{"formula": "Al1 In1 Mn1", "sg": "Imma, No. 74", "xc": "PET-OMat-S (machine-learned potential)", "remark": "not the ground state", "shear modulus (Hill average) [GPa]": 55.85, "Young's modulus (Hill average) [GPa]": 140.2, "highest zone-centre vibration of the computed cell [cm⁻¹]": 318.1, "energy of mixing from MnAl2 and MnIn2 in the P4/mmm structure [meV/atom]": 79.81, "Poisson's ratio (Hill average)": 0.255, "longitudinal speed of sound in a polycrystal [km/s]": 5.369}